Calculated properties

compound	space group	system	theory	E_surf [J m-2]
FeV3N4	P63/mmc	(0001) surface	r²SCAN	3.13